Co2Ni2Ir (C2/m, no. 12)
functional: r²SCAN
EFG Vzz (Co): -1.96 ×10²¹ V/m²
Co quadrupolar asymmetry parameter ηQ: 0.72
absolute value of eQV_zz/h at the cobalt nucleus: 19.9 MHz
highest Co NQR frequency: 4.03 MHz
EFG Vzz (Ni): 1.15 ×10²¹ V/m²
Ni quadrupolar asymmetry parameter ηQ: 0.42

LaRhP (P2_13, no. 198)
functional: r²SCAN
EFG Vzz (La): 0.83 ×10²¹ V/m²
La quadrupolar asymmetry parameter ηQ: 0.00
absolute value of eQV_zz/h at the lanthanum nucleus: 4.12 MHz
highest La NQR frequency: 0.883 MHz
EFG Vzz (Rh): 9.13 ×10²¹ V/m²
Rh quadrupolar asymmetry parameter ηQ: 0.00

Ta2NiTe7 (C2/m, no. 12)
functional: r2SCAN+rVV10
EFG Vzz (Ni): -3.99 ×10²¹ V/m²
Ni quadrupolar asymmetry parameter ηQ: 0.34
absolute value of eQV_zz/h at the nickel nucleus: 15.6 MHz
highest Ni NQR frequency: 7.97 MHz

Y2Ru2Ga (Immm)
functional: r²SCAN
EFG Vzz (Ga): 12.2 ×10²¹ V/m²
Ga quadrupolar asymmetry parameter ηQ: 0.54
absolute value of eQV_zz/h at the gallium nucleus: 50.3 MHz
highest Ga NQR frequency: 26.3 MHz

Nb4ZnGe (P4/mcc, no. 124)
functional: r²SCAN
EFG Vzz (Nb): 3.42 ×10²¹ V/m²
Nb quadrupolar asymmetry parameter ηQ: 0.81
absolute value of eQV_zz/h at the niobium nucleus: 26.4 MHz
highest Nb NQR frequency: 4.16 MHz
EFG Vzz (Zn): 2.55 ×10²¹ V/m²
Zn quadrupolar asymmetry parameter ηQ: 0.00

V4Mo3Rh (Pmmm, no. 47)
functional: r²SCAN
EFG Vzz (Rh): 9.65 ×10²¹ V/m²
Rh quadrupolar asymmetry parameter ηQ: 0.35

ScMg6Zn6 (Immm, no. 71)
functional: r²SCAN
EFG Vzz (Sc): 1.07 ×10²¹ V/m²
Sc quadrupolar asymmetry parameter ηQ: 0.14
absolute value of eQV_zz/h at the scandium nucleus: 5.70 MHz
highest Sc NQR frequency: 1.22 MHz

Ca4Ag2ZnIn (R-3m, no. 166)
functional: r²SCAN
EFG Vzz (In): 0.45 ×10²¹ V/m²
In quadrupolar asymmetry parameter ηQ: 0.00
absolute value of eQV_zz/h at the indium nucleus: 8.36 MHz
highest In NQR frequency: 1.39 MHz

Hf3Ni4Bi2Sb2 (I-42m)
functional: r²SCAN
EFG Vzz (Ni): -3.06 ×10²¹ V/m²
Ni quadrupolar asymmetry parameter ηQ: 0.31
absolute value of eQV_zz/h at the nickel nucleus: 12.0 MHz
highest Ni NQR frequency: 6.10 MHz
EFG Vzz (Bi): 17.9 ×10²¹ V/m²
Bi quadrupolar asymmetry parameter ηQ: 0.00

Rh2GeBi (Pmc2_1, no. 26)
functional: r²SCAN
EFG Vzz (Ge): 15.0 ×10²¹ V/m²
Ge quadrupolar asymmetry parameter ηQ: 0.43
absolute value of eQV_zz/h at the germanium nucleus: 71.1 MHz
highest Ge NQR frequency: 11.7 MHz
EFG Vzz (Bi): 23.1 ×10²¹ V/m²
Bi quadrupolar asymmetry parameter ηQ: 0.76

Mg2Hf3Zn2 (Cmmm)
functional: r²SCAN
EFG Vzz (Mg): -0.42 ×10²¹ V/m²
Mg quadrupolar asymmetry parameter ηQ: 0.11
absolute value of eQV_zz/h at the magnesium nucleus: 2.00 MHz
highest Mg NQR frequency: 0.598 MHz
EFG Vzz (Zn): -1.51 ×10²¹ V/m²
Zn quadrupolar asymmetry parameter ηQ: 0.18

Ti2Pd3Ag (P4/mmm, no. 123)
functional: r²SCAN
EFG Vzz (Ti): 1.10 ×10²¹ V/m²
Ti quadrupolar asymmetry parameter ηQ: 0.00
absolute value of eQV_zz/h at the titanium nucleus: 6.56 MHz
highest Ti NQR frequency: 1.41 MHz
EFG Vzz (Ag): 0.80 ×10²¹ V/m²
Ag quadrupolar asymmetry parameter ηQ: 0.00